RPBE//r2SCAN+rVV10 predicts that the etch step (*Ge)2(*GeF)GeF + MeOH(g) → (*Ge)2(*GeF)Ge(OCH3) + HF(g) (MeOH replacing F) on germanium (100) surface in the 2×1 reconstruction with one fluorine atom at each end of every dimer (in-plane cell area of 1.28 nm²) (remark: r2SCAN+rVV10 missed its lab check on barriers) has an activation barrier relative to the adsorbed reactants of 0.47 eV, a TS energy relative to isolated reactants of 0.36 eV, an energy barrier for the back reaction from the adsorbed product complex of 0.31 eV and an effective barrier (largest energy rise from an earlier to a later state along the pathway, including desorption) of 0.47 eV. r2SCAN+rVV10 gives the etch step (*O)3Si(OH) + HF(g) + HF(g) → (*O)3SiF + HF(g) + H2O(g) (HF replacing OH, with a second HF as the proton's relay) on amorphous SiO₂ bearing 2.1 trimethylsiloxy groups and 2.1 OH groups per nm² (surface Si with pre-reaction bonds to O of 1.60, 1.61, 1.62 and 1.65 Å, of which the 1.62 Å one breaks, lateral cell area 1.45 nm²) (remark: this method missed its lab check on barriers; one patch of a glass that a learned potential made; one site of one small amorphous model) an activation barrier relative to the adsorbed reactants of 0.95 eV, a TS energy relative to isolated reactants of -0.23 eV, an energy barrier for the back reaction from the adsorbed product complex of 1.03 eV and an effective barrier (largest energy rise from an earlier to a later state along the pathway, including desorption) of 1.11 eV. HSE06-D3(BJ)//r2SCAN+rVV10 gives the reaction Si(SiH3)4(g) → Si(SiH3)3* + SiH3* (dissociative adsorption) at two bonded surface atoms (bare Si and bare Si) on otherwise passivated Si(110):H surface (simulation cell of area 1.25 nm²) (remark: r2SCAN+rVV10 missed its lab check on barriers) an energy barrier relative to the adsorbed reactants of 0.61 eV, a TS energy relative to isolated reactants of -0.34 eV, an E_a,rev of 2.34 eV and an overall ΔE‡ (greatest rise from any state to any that follows it) of 0.61 eV. rev-vdW-DF2//r2SCAN+rVV10 predicts that the reaction O-H* + Ge2H6 → O-GeH3* + GeH4 (first ligand exchange; GeH3 = germyl) on hydroxylated monoclinic HfO2(-111), with 2.3 terminal OH and 2.3 bridging OH per nm² (1.31 nm² cell) (remark: r2SCAN+rVV10 missed its lab check on barriers) has an energy barrier relative to the adsorbed reactants of 1.15 eV, a TS energy relative to isolated reactants of 0.54 eV, a back-reaction barrier from the surface-bound products of 0.90 eV and an effective barrier with desorption included (largest climb from any state to a later one along the reaction path) of 1.15 eV. PBE0-D3(BJ) on r2SCAN+rVV10 geometries gives the reaction Zn-O + NH3 → Zn-NH2 + H-O of one molecule with one Zn-O bond in amorphous InGaZnO4 (at one 1.95 Å bond picked for a low transition state and for a low product, with the attacked Zn bonded to 4 O, and the leaving O to 2 Zn, 1 Ga and 1 In at angles of 90°, 104° and 157° to the bond) (remark: barely checked against measurements; a learned potential made the glass; other bonds change too; probably about 0.2 eV too low, to judge by coupled cluster on molecules; the search is unsure in glasses with a metal; includes the molecule's move from another atom, where it may react more easily; the attacked bond doesn't fully break; a higher saddle may lie on the way) a transition-state energy above the molecule's lowest state beside the bond of 0.91 eV. rev-vdW-DF2//r2SCAN+rVV10 predicts that the reaction O-H* + WF6 → O-WF5* + HF (first ligand exchange) on Si₀.₅Ge₀.₅(100) with dimer Si sites terminated by OH and dimer Ge sites by H, in a side-to-side alternating pattern along the row (surface supercell of 1.22 nm²) (remark: r2SCAN+rVV10 missed its lab check on barriers; one random arrangement of the alloy) has an activation barrier relative to the adsorbed state of 0.50 eV, an E_TS relative to separated reactants of 0.13 eV, a reverse barrier height with respect to the products in their adsorbed state of 1.15 eV and an overall reaction barrier, maximum energy rise from any state to a subsequent state, including product desorption of 0.50 eV. HSE06-D3(BJ)//r2SCAN+rVV10 with a ωB97M-V cluster correction gives the reaction N-H* + Ga(NMe2)3 → N-Ga(NMe2)2* + HNMe2 (first ligand exchange) on β-Si3N4(0001) with 6.0 NH2 and 6.0 NH per nm² (1.50 nm² cell) (remark: r2SCAN+rVV10 missed its lab check on barriers) an energy barrier relative to the adsorbed reactants of 0.75 eV, a TS energy relative to isolated reactants of -0.48 eV, a back-reaction barrier from the surface-bound products of 1.21 eV and an effective barrier with desorption included (largest climb from any state to a later one along the reaction path) of 1.20 eV. RPBE//r2SCAN+rVV10 gives the reaction SiH2(g) + CH3* → CH2(SiH3)* (insertion in a surface bond) at a surface Si atom on otherwise H-covered 3C-SiC(001)-2×1 (a neighbouring Si bears H, 1.52 nm² cell) (remark: not checked against measurements) an activation barrier relative to the adsorbed state of 0.67 eV and an E_a,rev of 2.77 eV.